Calculated properties

* bare ruthenium(0001), reaction Hf(NMe2)4 → Hf(NMe2)3* + NMe2* (Hf(NMe2)4 = tetrakis(dimethylamido)hafnium) at a full inhibitor layer of octylphosphonic acid (bound by OctPO3H2 → PC8H18O3* + ½ H2; 5.7 per nm²), less one molecule per cell,, lateral cell area 1.57 nm², under 10 Pa of gas: transition-state theory on rev-vdW-DF2//r2SCAN+rVV10 (remark: not checked against measurements; a surface atom is drawn up, over an unknown barrier; from a constrained structure, not a true saddle; the reference layer relaxed to a lower form; with estimated vibrations) lg(k/s⁻¹) for the reaction starting from the adsorbed state, 250 °C -76.2
* amorphous MoO3 with 4.1 OH per nm² (a model of molybdenum's native oxide), tetrakis(dimethylamido)hafnium adsorbed on a full inhibitor layer of butylphosphonic acid (bound by BuPO3H2 + OH* → PC4H10O3* + H2O; 3.4 per nm²), less one molecule per cell,, 1.46 nm² cell, gas at 10 Pa: transition-state theory on optB88-vdW//r2SCAN+rVV10 (remark: not checked against measurements; its electronic state is in doubt; may be too low, as electrons probably enter the slab's coarsely sampled conduction band; one patch of a glass that a learned potential made; the reference layer relaxed to a lower form; with estimated vibrations) log10(equilibrium coverage) of the molecularly adsorbed species at 250 °C, as a fraction of sites and with reactions neglected 0.0